{"compound": "(010) AuCuSn₂ surface", "space_group": "Imm2", "system": "10.5 Å thick film", "method": "MACE-MPA-0 (machine-learned potential)", "surface energy [J/m2]": 0.8}
{"compound": "Rh2O3", "space_group": "R-3c", "system": "(0001) surface, 9.3 Å film", "method": "r²SCAN+D3(BJ)", "surface energy [J/m2]": 1.9}
{"compound": "Ba₂P", "space_group": "R3̄m", "method": "PBEsol", "lattice constant a [Å]": 4.575, "lattice constant c [Å]": 23.92, "density [g/cm³]": 3.511, "mean distance to the nearest neighbour [Å]": 3.145, "shortest distance between two atoms [Å]": 3.145}
{"compound": "In3Al2P2As3", "space_group": "Cm", "system": "Ge substituting for In (next to 1 As and 3 P), 1 in 9", "method": "PET-OMat-S+D3(BJ) (machine-learned potential)", "substitution energy [eV]": 0.8}
{"compound": "NbWTe₄", "system": "Sb(Te) defect (next to 1 Nb and 2 W) in a sheet, at an equibiaxial in-plane strain of +3%, 1 of every 24 replaced", "method": "PBE", "work function [eV]": 5.0}
{"compound": "Cs₂Zn₂B₂AsP₃O₁₆", "space_group": "P1", "method": "LDA", "density [g/cm³]": 3.875, "mean distance to the nearest neighbour [Å]": 1.656, "lattice constant a [Å]": 7.418, "lattice constant b [Å]": 7.776, "lattice constant c [Å]": 7.917, "mean distance from P to its 4 nearest neighbours [Å]": 1.540}
{"compound": "NaNCO", "space_group": "Cm", "method": "PBEsol", "hole mass (harmonic mean over directions) [m_e]": 2.613}
{"compound": "ordered Ga₀.₅Al₀.₅As", "space_group": "P1", "system": "neutral V(Al) defect (site 3 of 3), supercell of 24 atoms", "method": "MS2", "theoretical widest gap near the Fermi level [eV]": 0.640, "theoretical gap between filled and empty levels [eV]": 0.000}
{"compound": "(110) zinc-blende niobium mononitride surface", "space_group": "F4̄3m", "system": "6.7 Å thick film", "method": "PET-OMat-S (machine-learned potential)", "surface energy [J/m2]": 0.7}
{"compound": "SrCd2PSb", "space_group": "P3m1", "method": "PBEsol", "bulk modulus [GPa]": 50}
{"compound": "Si₄GeC₃", "space_group": "P4̄3m", "method": "LDA", "remark": "doubtful", "density of states within about 0.4 eV of the Fermi level [states/eV per atom]": 0.107}
{"compound": "WSiC₂", "space_group": "P3m1", "system": "In(W) defect (site 2 of 2), doped with 25% indium", "method": "PBEsol", "density of states within about 0.4 eV of the Fermi level [states/eV per atom]": 0.285}
{"compound": "HfSi₂N₄", "space_group": "R3m", "method": "PBEsol", "remark": "doubtful: it includes the strain energy of another functional's geometry", "energy of formation [eV/atom]": -1.0}
{"compound": "(101̄0) CoAgSb₂ surface", "space_group": "P3̄m1", "system": "3.5 Å thick film", "method": "LDA", "mean distance to the nearest neighbour [Å]": 2.531, "distance between the film's outermost nuclei [Å]": 2.021, "shortest distance between two atoms [Å]": 2.471}
{"compound": "CuAg₂TeS₃I", "space_group": "Cm", "method": "PBE", "volume [Å³/atom]": 25}
{"compound": "alpha-iron", "measured": "ordered moment = 2.18 μB (for Fe, net of 3d and 4s parts, neutron diffraction)", "method": "PBE", "density of states within about 0.4 eV of the Fermi level [states/eV per atom]": 0.931, "spin polarisation near the Fermi level [%]": 30.10, "largest spin moment on one atom [μB]": 2.102}
{"compound": "HgSbS₂Cl", "space_group": "Pnma", "method": "PBE", "energy of formation [eV/atom]": -0.3}
{"compound": "Ti3O5", "space_group": "Cmcm", "system": "(001) surface, 14.9 Å film", "method": "PBEsol", "work function [eV]": 3.2}
{"compound": "(010) o-hafnium dioxide surface", "space_group": "Pca2₁", "system": "5.0 Å thick film", "method": "HSE06@PBE", "ionization energy [eV]": 8.4}
{"compound": "B₆C₃SeS₂", "system": "Te(S) defect in a sheet, 1-in-6 replacement", "method": "PBEsol", "lattice constant a [Å]": 5.017, "height between the outermost atoms [Å]": 3.290, "mean distance from the doped site to its 3 nearest neighbours [Å]": 2.250, "change in area per atom [%]": 1.424}
{"compound": "Ga3Al2AsSb4", "space_group": "Imm2", "method": "PBEsol", "theoretical band gap [eV]": 0.3}
{"compound": "Cs₂Na₂PBr", "space_group": "P4mm", "method": "PET-OMat-S (machine-learned potential)", "bulk modulus [GPa]": 12}
{"compound": "(112̄0) MgCd₂SeTe₂ surface", "space_group": "P3m1", "system": "8.9 Å thick film", "method": "HSE06@PBE", "theoretical smallest direct gap [eV]": 2.433}
{"compound": "C15 HfZn2", "space_group": "Fd-3m", "system": "Zr substituting for Hf, 1 in 8", "method": "PBEsol", "remark": "doubtful", "density of states within about 0.4 eV of the Fermi level [states/eV per atom]": 0.907}